First-principles data

compound	space group	theory	result	expt.
BiAl(BO3)2	P-31c, #163	r2SCAN	mass per unit volume 5.74 g/cc; formation energy with respect to competing phases 11 meV per atom; cohesive energy per atom 6.00 eV/atom	-
CsCu5AuP2	P3m1, #156	r2SCAN	mass per unit volume 7.47 g/cc; formation energy with respect to competing phases 128 meV per atom; cohesive energy per atom 3.49 eV/atom; N(EF) 0.38 per eV per atom	-
Th2Tc3CoSi4	Ccce, #68	r2SCAN	mass per unit volume 8.96 g/cc; formation energy with respect to competing phases 8 meV per atom; cohesive energy per atom 6.12 eV/atom; N(EF) 0.65 per eV per atom	-
Nb2Co3Rh3	Im-3m, #229	r2SCAN	mass per unit volume 10.37 g/cc; formation energy with respect to competing phases 45 meV per atom; cohesive energy per atom 5.70 eV/atom; N(EF) 0.70 per eV per atom	-
NaAlSiSe4	I-4, #82	r2SCAN	mass per unit volume 3.55 g/cc; formation energy with respect to competing phases 25 meV per atom; cohesive energy per atom 3.70 eV/atom	-
YCu2O4	C2/c, #15	r²SCAN+U	mass per unit volume 6.11 g/cc; formation energy with respect to competing phases -43 meV per atom	-
CsMg4Ga5Te12	P1, #1	r2SCAN	mass per unit volume 4.68 g/cc; formation energy with respect to competing phases 0 meV per atom; cohesive energy per atom 2.97 eV/atom	-
Be4ZrN4	P2/c, #13	r2SCAN	mass per unit volume 3.91 g/cc; formation energy with respect to competing phases 140 meV per atom; cohesive energy per atom 5.68 eV/atom	-
AgPbCu15Zn7Sn8S32	P1, #1	r²SCANh	mass per unit volume 4.72 g/cc	-
Ta3Au2C2	R-3m, #166	r2SCAN	mass per unit volume 16.12 g/cc; formation energy with respect to competing phases 5 meV per atom; cohesive energy per atom 7.02 eV/atom; N(EF) 0.37 per eV per atom	-
FeB2	R-3m	r2SCAN	mass per unit volume 5.47 g/cc; formation energy with respect to competing phases 78 meV per atom; cohesive energy per atom 5.78 eV/atom; N(EF) 0.32 per eV per atom	-
Ti4Pt2B9	P3m1, #156	PBEsol	mass per unit volume 8.09 g/cc; formation energy with respect to competing phases 65 meV per atom; N(EF) 0.11 per eV per atom	-
RbNa9Pt14Cu5Au	C2/m, #12	r2SCAN	mass per unit volume 11.28 g/cc; formation energy with respect to competing phases 35 meV per atom; cohesive energy per atom 4.08 eV/atom; N(EF) 0.38 per eV per atom	-
La2GeTe	P42/mmc, #131	r²SCAN+rVV10	mass per unit volume 6.10 g/cc; formation energy with respect to competing phases 18 meV per atom; cohesive energy per atom 5.23 eV/atom; N(EF) 0.10 per eV per atom	-
SrNiBN	P4/nmm, #129	r²SCAN+rVV10	mass per unit volume 5.46 g/cc; formation energy with respect to competing phases 21 meV per atom; cohesive energy per atom 5.36 eV/atom; N(EF) 0.09 per eV per atom	-
ScAlO3	R3c, #161	r2SCAN	mass per unit volume 4.08 g/cc; cohesive energy per atom 6.76 eV/atom	ScAlO3 (perovskite, Pnma): density = 4.28 g/cm³
LiCuTe	F-43m, #216	r²SCAN+rVV10	mass per unit volume 5.57 g/cc; formation energy with respect to competing phases 84 meV per atom; cohesive energy per atom 3.29 eV/atom	-
Li2CuAs	F-43m, #216	r²SCAN+rVV10	mass per unit volume 4.89 g/cc; formation energy with respect to competing phases 39 meV per atom; cohesive energy per atom 3.14 eV/atom	-
Sc4C2SBr	R-3m, #166	r2SCAN	mass per unit volume 4.06 g/cc; formation energy with respect to competing phases -17 meV per atom; cohesive energy per atom 5.84 eV/atom; N(EF) 0.23 per eV per atom	-
K15N16HO16F32	Cm, #8	r²SCANh	mass per unit volume 2.23 g/cc; formation energy with respect to competing phases 14 meV per atom	-
Cs4Pr6OsI13	C2/m	r²SCAN+rVV10	mass per unit volume 5.00 g/cc; formation energy with respect to competing phases -14 meV per atom	-
V3CS	Cmcm	r2SCAN	mass per unit volume 5.82 g/cc; formation energy with respect to competing phases 175 meV per atom; cohesive energy per atom 5.59 eV/atom; N(EF) 0.80 per eV per atom	-
Co6Pt2Si	Cmcm, #63	r2SCAN	mass per unit volume 11.90 g/cc; formation energy with respect to competing phases 124 meV per atom; cohesive energy per atom 5.06 eV/atom; N(EF) 0.65 per eV per atom	-
ScNiAs	Pnma, #62	r2SCAN	mass per unit volume 6.52 g/cc; formation energy with respect to competing phases -28 meV per atom; cohesive energy per atom 4.94 eV/atom; N(EF) 0.05 per eV per atom	-